formula, symmetry, case, functional, remark, E_form [eV]
monoclinic PbGe2F6, C2/m, "neutral vacancy on the F sublattice (site 1 of 2), 36-atom supercell, referenced to the pure elements", LAK, doubtful: it includes the strain energy of another functional's geometry, 5.00
tetragonal Au4La3Sr, P4/mmm, "neutral vacancy on the La sublattice (site 1 of 3), 32-atom supercell, referenced to the pure elements", BEEF-vdW, doubtful: it includes the strain energy of another functional's geometry, 1.41
Ti2AlC, R3m, "neutral Al-on-Ti antisite (site 1 of 2), 64-atom cell, from the pure elements", DFT-PBEsol, -, 1.86
hexagonal MoZrN2, P-6m2, "neutral native Mo interstitial, 32-atom supercell, referenced to the pure elements", DFT-PBEsol, -, 4.04
cubic Co3Si, Pm-3m, "neutral vacancy on the Si sublattice, Co-rich environment, 32 atoms per supercell", DFT-PBEsol, -, 3.00
tetragonal CrTi2Zr2N5, I4mm, "neutral vacancy on the Ti sublattice (site 1 of 2), 50-atom supercell, referenced to the pure elements", DFT (r2SCAN), not the ground state, 3.32
tetragonal In4CuAu, P4/mmm, "neutral vacancy on the Cu sublattice, 24-atom supercell, referenced to the pure elements", PET-OMAD-S (machine-learned potential), -, 0.53
Y8Sb3PTe4, R-3m, "neutral Te vacancy (site 1 of 2), 32-atom cell, from the pure elements", DFT (r2SCAN), -, 4.16